NH3_ads on molybdenum (111) / detailed balance with unit sticking on rev-vdW-DF2 (remark: this method missed its lab check on binding energies) / log10 of the desorption rate constant in s⁻¹ (200 °C): 4.3 / log10 of the desorption rate constant in s⁻¹ (300 °C): 6.1 / log10 of the desorption rate constant in s⁻¹ (400 °C): 7.3